Within r2SCAN-D4//ωB97X-D3(BJ), the reactant complex of the gas-phase reaction MoH2Cp2 + cyclo[OSiH2OSiH2OSiH2OSiH2] → MoH(OSiH2OSiH2OSiH2OSiH3)Cp2 (singlet; second reactant: a molecular model of a siloxane ring of four Si; surface modeled: silica) (remark: not checked against measurements) is found to have an enthalpy change from the free reactants at 298 K of -27.9 kJ/mol. the Σ27 (552)[1-10] symmetric tilt grain boundary in bcc Nb was studied in GGA-PBEsol (remark: not checked against measurements), where its interfacial work of separation equals 3.82 J m⁻². Within r2SCAN+rVV10 on rescaled rev-vdW-DF2 geometries, Br in place of one Al atom 5.8 Å below the Al-terminated RuAl(100) surface (remark: the same calculation in rev-vdW-DF2 missed its lab check on pure metals) is found to have a reaction energy for substituting Br for Al, consuming HBr(g) and yielding ½ H2(g) and Al(s) of 4.76 eV. O_{i} in magnesium oxide (MgO) (minimum-energy configuration at every charge state) was studied in r2SCAN meta-GGA (remark: not checked against measurements), where its P_min (q = 0), lowest principal value of the elastic dipole tensor P_ij (P > 0 for expansion) equals 11.0 eV, its P_2 (q = 0), elastic dipole tensor eigenvalue with P_1 ≤ P_2 ≤ P_3 (positive for expansion) equals 11.0 eV and its P_1 in the 0 charge state (elastic dipole principal values ordered P_1 ≥ P_2 ≥ P_3, positive for dilatation of the crystal) equals 21.5 eV. Within HISS, V_O–Cl complex near the a-SiO2/a-InGaZnO4 interface, model 2 (1.7 Å into the a-SiO2 from interface 1) (remark: one site in one model; one charge is only metastable; a nearby site is lower; a lower state of another sort isn't counted; the same calculation in HSE06 missed its lab check) is found to have a (+1/0) charge transition level above the VBM of amorphous InGaZnO4 of 4.35 eV. An O atom (bonded to 3 In; 3.31 Å from the defect) at an O vacancy holding one H (charge -1; as H on metal; the missing O was bonded to 3 In; nearest metals In at 2.1 Å, In at 2.1 Å, In at 3.1 Å, In at 3.6 Å and Ga at 3.7 Å) in amorphous InGaZnO_x (In/Ga/Zn molar ratio 10/1/1) was studied in LAK on r2SCAN geometries (remark: such values missed their lab check; a learned potential made the glass; it may ionize in a larger cell; metals trap two of the electrons, and in HSE06 such forms are almost never as stable as charge +1; includes a lasting rearrangement of the glass), where its ¹⁷O QCC (C_Q) equals 3.93 MHz. the gas-phase reaction ZnH(SiMe3) → Zn + SiHMe3 was studied in r2SCAN-D4//PBE0-D3(BJ) (remark: not checked against measurements), where its molar enthalpy of reaction, Δ_rH_m, at 298 K equals -4.0 kJ/mol. The solute Au on the (0001) surface of Ru (space group P63/mmc) (unreconstructed, with the B step (close-packed, with a triangular microfacet), on the vicinal (01-19) surface with terraces 10.5 Å wide on average, between A and B steps in turn, one Au per 8.1 Å of step, relative to Au in place of a top-layer Ru atom in the terrace's middle) was studied in GGA-PBEsol (remark: not checked against measurements), where its substitutional site energy at a step-edge Ru position equals -0.18 eV, its relative energy of the solute on a first-layer Ru lattice site at the base of the step equals 1.07 eV, its E_site (solute adatom attached to the step, μ_Ru = E_bulk per atom) equals 0.03 eV and its site energy as a terrace adatom (extra Ru atom referenced to the bulk) equals 0.64 eV. Within scalar-relativistic ωB97M-V, the isolated neutral Be–Lu diatomic system (classical trajectories on the repulsive branch of the lowest potential curve found, at the stated c.m. energy) (remark: not checked against measurements) is found to have a momentum-transfer cross section at 100 eV of 2.39 Å², a momentum-transfer cross section at 300 eV of 1.31 Å², a momentum-transfer cross section at 1000 eV of 0.605 Å² and a momentum-transfer cross section at 3000 eV of 0.267 Å². Within CCSD(T)//ωB97X-D3(BJ), the PH + H channel of gas-phase PH2 dissociation (remark: not checked against measurements) is found to have a bond strength (BDE, 0 K) of 3.24 eV. An ordered monolayer of the carboxylic acid C7H5F9O2 (R-COOH → RCOO* + H*, R = 1H,1H,2H,2H-perfluorohexyl, H* on a surface anion) on unmodified Cu2O (111) surface (1-molecule cell, 1.61 molecules/nm²) was studied in r2SCAN+rVV10 on rev-vdW-DF2 geometries (remark: this kind of calculation missed its lab check; such changes were mostly too negative; a non-stoichiometric surface may be more stable; includes a rearrangement of the surface), where its change in work function after coating, taken as the vacuum-level step with band bending neglected equals -0.59 eV. Within r2SCAN+SOC + Boltzmann transport with a constant mean free path, NaTl-type CdLi (space group Fd-3m) (crystal structure from r2SCAN) (remark: the same calculation in r2SCAN missed its lab check) is found to have a 1/(e·abs(mean R_H)) at 295 K of 9.32 ×10²² cm⁻³ and a Hall mobility per nanometre of carrier mean free path (T = 295 K) of 0.658 cm² V⁻¹ s⁻¹. The band of the Hf-O stretch of OH bonded to Hf (one mode per cell) at the reacting site before the step O-H* + Hf(OMe)4 → O-Hf(OMe)3* + MeOH on hydroxylated monoclinic HfO2(-111), with 2.3 terminal OH and 2.3 bridging OH per nm² (1.3 nm² cell) was studied in GGA-PBEsol (remark: not checked against measurements; less sure, as it couples to atoms that were held), where its out-of-plane IR intensity per cell equals 22 km/mol. H atom transfer from adsorbed SiHCl to the Si-terminated CoSi2(111) surface, leaving SiCl* was studied in harmonic transition-state theory on rev-vdW-DF2 (remark: this method missed its lab check on barriers), where its log10 of the forward rate coefficient in s⁻¹ at 200 °C equals 4.6, its log10 of the forward rate coefficient in s⁻¹ at 300 °C equals 6.2, its log10 of the forward rate coefficient in s⁻¹ at 400 °C equals 7.2 and its log10 of the reverse rate constant in s⁻¹ at 300 °C, per site at unit coverages equals 5.2. originally adsorbate-free amorphous InGaZnO4 following an uptake of 0.9 HCl per nm² (1.16 nm² surface cell) was studied in r2SCAN+rVV10 (remark: one patch of a glass that a learned potential made), where its pre-modification mean Bader charge of surface O that becomes bonded to 1 added H equals -1.19 e, its mean net atomic charge (Bader) after modification, surface O with 1 added H neighbours equals -1.24 e, its mean length of the intact back bonds to Ga, In before the modification (surface O bonded to 1 H of the added atoms) equals 1.888 Å and its mean length of the intact back bonds to Ga, In after the modification (surface O bonded to 1 H of the added atoms) equals 2.013 Å. Within r2SCAN meta-GGA, the (031) twin boundary in C54 TiSi2 (a shortest, c longest) is found to have a d_min(Si-Si) of 2.49 Å, a closest Si-Ti approach of 2.53 Å and a d_min(Ti-Ti) of 2.79 Å.